First-principles data

Q: What does r²SCAN give for intermetallic GdMg in P4/mmm?
A: The Re(ε) at 633 nm is 0.91.

Q: What does r²SCAN give for intermetallic Mg8RuGa2 in C2/m?
A: The elastic constant C46 is -1.5 GPa.

Q: What does r²SCAN give for ZrSnO4 in I-4m2?
A: The m_pol (holes) is 14 m₀.

Task: estimate the r²SCAN result for the 197Au Mössbauer spectrum of Ca2CuAuAs2 in P-6m2.
Answer: nuclear quadrupole splitting of Au 5.31 mm/s, electric field gradient (EFG) Vzz at gold nuclei 50.1 ×10²¹ V/m² and electric field gradient asymmetry η at the gold nucleus 0.00

Q: What does r²SCAN+rVV10 give for MgSnAsP in I212121?
A: The root-mean-square displacement of arsenic atoms along a at 298 K is 0.103 Å, the rms displacement of As along the b axis at 298 K is 0.103 Å, the √⟨u_c²⟩ of As at 298 K is 0.103 Å, the root-mean-square displacement of phosphorus atoms along a at 298 K is 0.102 Å, the rms displacement of P along the b axis at 298 K is 0.099 Å and the √⟨u_c²⟩ of P at 298 K is 0.104 Å.

Task: estimate the r²SCAN result for intermetallic CrNiPd4 in C2/m.
Answer: mean Bader charge on chromium atoms 1.01 e, mean Bader charge on nickel atoms 0.28 e and mean Bader charge on palladium atoms -0.32 e

Task: estimate the r²SCAN shifted to the HSE06 gap with spin–orbit coupling result for intermetallic Cs2Pb3 in C2/c.
Answer: direct absorption edge (α = 10 μm⁻¹) 0.33 eV

Task: estimate the r²SCAN result for Y2AuAl6Ge4 in R-3m.
Answer: electric field gradient (EFG) Vzz at gold nuclei 8.36 ×10²¹ V/m², electric field gradient asymmetry η at the gold nucleus 0.00, magnitude of the Au quadrupole coupling constant 111 MHz and highest nuclear quadrupole resonance frequency of gold 55.3 MHz

Task: estimate the HSE06 with spin–orbit coupling result for holes in AgIn3As2S2 in P-4m2.
Answer: Seebeck coefficient α for a doping density of 1e+18/cm³ at 900 K 172 uV/K, Seebeck coefficient α for a doping density of 1e+19/cm³ at 900 K 470 uV/K, Seebeck coefficient α for a doping density of 1e+20/cm³ at 900 K 288 uV/K and Seebeck coefficient α for a doping density of 1e+21/cm³ at 900 K 127 uV/K

Task: estimate the r²SCAN with spin–orbit coupling result for intermetallic V2Ni9Cu in P4/mmm.
Answer: anisotropy constant K -0.096 MJ/m³ and magnetic anisotropy ΔE -0.077 meV per magnetic atom

Q: What does r²SCAN with HSE06 band edges give for a Sb_Sn center in calcium tin fluoride (CaSnF6) in R-3 (at the allowed chemical potentials that minimize its formation energy)?
A: The defect formation energy of the 0 charge state for EF at the valence band edge is 1.26 eV.

Q: What does r²SCAN with hybrid band edges give for an amorphous Y0.7Ta0.3O1.31N0.33 gate dielectric on single-layer MoS2 (remark: a learned potential made the glass; this method failed its lab check)?
A: The ΔEv (barrier for holes) is -0.198 eV.

Q: What does r²SCAN with HSE06 band edges give for a Mn_Cd center in mercury cadmium oxide (HgCdO2) in C2/m (atomic chemical potentials pinned by the products of host decomposition) (remark: further charges may be stable; The perfect crystal gains by a distortion that a defect or a carrier set off in another calculation, so it is probably unstable at 0 K, and these numbers are for the undistorted form)?
A: The defect formation energy E^f for a mid-gap Fermi level is 0.35 eV.

Q: What does r²SCAN with spin–orbit coupling give for intermetallic LaMnGa3 in I-4m2?
A: The orbital moment μL of Mn for spins parallel to the c axis is 0.010 μ_B and the orbital moment of Mn for a-axis magnetisation is 0.007 μ_B.

Q: What does HSE give for an Ag_i center in non-crystalline Mg14.29Al28.57O57.14 (site-averaged) (remark: this method missed its lab check; a learned potential made the glass; only 2 of 6 sites gave a value)?
A: The Et − EV, vertical transition +3 → +2 is 1.56 eV and the vertical trap depth below the conduction band edge for q = +3 → +2 is 3.68 eV.

Q: What does HSE give for Sb on Ga's site in zinc-blende GaSb in F-43m?
A: The (+1/+2) CTL above the VBM is 0.37 eV, the (+1/+2) CTL below the CBM is 0.50 eV, the (0/+1) CTL above the VBM is 0.84 eV and the (0/+1) CTL below the CBM is 0.03 eV.

Q: What does r²SCAN give for intermetallic FeIr3 in Cmmm?
A: The electric field gradient (EFG) Vzz at iron nuclei is -0.29 ×10²¹ V/m² and the electric field gradient asymmetry η at the iron nucleus is 0.19.

Task: estimate the r²SCAN+U result for bismuth manganese oxide (BiMnO3) in Pnma.
Answer: total spin moment (SOC included) 3.99 μB per formula unit

Q: What does r²SCAN with HSE06 band edges give for Zn vacancy in ilmenite-type ZnGeO3 in R-3 (remark: further charges may be stable)?
A: The emission FWHM at 300 K for electron capture in charge state -1 is 0.69 eV.

Q: What does r²SCAN with HSE06 band edges give for interstitial W in triclinic WO3 in P-1 (in the growth that favours it most) (remark: further charges may be stable)?
A: The defect formation energy E^f for a mid-gap Fermi level is -5.11 eV.

Q: What does r²SCAN with spin–orbit coupling give for cobalt nickel aluminum carbide (Co2NiAlC) in P4/mmm?
A: The orbital moment μL of Co for spins parallel to the c axis is 0.027 μ_B and the orbital moment of Co for a-axis magnetisation is 0.033 μ_B.

Q: What does r²SCAN with HSE06 band edges give for an O_i center in BaGeTeO6 in P312?
A: The unpaired electron number in the q = -2 state is 0.00.

Q: What does r²SCAN+rVV10 give for cesium gold selenide (Cs3AuSe2) in R-3c?
A: The electric field gradient (EFG) Vzz at gold nuclei is -53.8 ×10²¹ V/m² and the electric field gradient asymmetry η at the gold nucleus is 0.00.

Q: What does DD-RSH-CAM give for a H_i center in Ga2SbP in I-42d?
A: The (−1/+1) CTL above the VBM is 0.76 eV and the (−1/+1) CTL below the CBM is 0.87 eV.

Q: What does r²SCAN with HSE06 band edges give for a V_Mo center in barium magnesium molybdenum oxide (Ba2MgMoO6) in Fm-3m?
A: The emission FWHM at 300 K for electron capture in charge state +2 is 0.64 eV.

Task: estimate the r²SCAN with HSE06 band edges result for Na on Ba's site in witherite (BaCO3) in Pnma (in the growth that favours it most) (remark: further charges may be stable).
Answer: defect formation energy of the 0 charge state for EF at the valence band edge 1.10 eV

Q: What does r²SCAN+rVV10 give for the 197Au Mössbauer spectrum of Pd3AuBi6Sb2 in R-3?
A: The nuclear quadrupole splitting of Au is -0.13 mm/s.

Task: estimate the HSE result for interstitial Cu in amorphous AlN (mean over sites) (remark: this method missed its lab check in oxides; a learned potential made the glass; only 1 of 6 sites gave a value).
Answer: Et − EV, vertical transition +3 → +2 0.59 eV and vertical trap depth below the conduction band edge for q = +3 → +2 2.90 eV

Q: What does r²SCAN+rVV10 give for 193Ir Mössbauer spectroscopy of IrBr2Cl2 in P2/m?
A: The nuclear quadrupole splitting of Ir is -1.88 mm/s, the electric field gradient (EFG) Vzz at iridium nuclei is -12.2 ×10²¹ V/m² and the electric field gradient asymmetry η at the iridium nucleus is 0.08.

Task: estimate the r²SCAN with spin–orbit coupling result for Cs2CrSe2S in C2/c.
Answer: μ_orb of Cr (spins ∥ b) -0.007 μ_B, μ_orb of Se (spins ∥ b) 0.010 μ_B, μ_orb of S (spins ∥ b) 0.008 μ_B, Cr orbital magnetic moment (spin quantization axis along [203]) -0.013 μ_B, Se orbital magnetic moment (spin quantization axis along [203]) 0.008 μ_B and S orbital magnetic moment (spin quantization axis along [203]) -0.003 μ_B

Q: What does r²SCAN with HSE06 band edges give for an As_i center in CuAu-ordered Ga2AsP?
A: The (0/+1) CTL above the VBM is 0.67 eV and the (0/+1) CTL below the CBM is 1.23 eV.

Task: estimate the r²SCAN+rVV10 with HSE06 band edges result for Fm-3m NaCl(110) on P3221 SiO2(10-10).
Answer: VBM of the film relative to the substrate 1.96 eV and CBM of the film relative to the substrate 0.78 eV